Formula; Symmetry; Functional; Remark; Result
hexagonal HfCoAl; P-62m, #189; DFT (r2SCAN); -; "elastic stiffness C11 244 GPa; elastic stiffness C12 89.5 GPa; elastic stiffness C13 121 GPa; elastic stiffness C33 194 GPa; elastic stiffness C44 113 GPa"
Sb2Te3; C2/m; r2SCAN+rVV10; -; elastic stiffness C46 6.7 GPa
monoclinic KAsOF4; P21/c, #14; DFT (r2SCAN); -; "elastic stiffness C44 12.3 GPa; elastic stiffness C55 8.7 GPa; elastic stiffness C66 17.2 GPa; elastic stiffness C15 -0.2 GPa; elastic stiffness C25 -4.9 GPa; elastic stiffness C35 1.1 GPa"
orthorhombic SrIn3Sn; Cmcm, #63; DFT (r2SCAN); elastically unstable; "elastic stiffness C44 14.0 GPa; elastic stiffness C55 -7.2 GPa; elastic stiffness C66 1.5 GPa"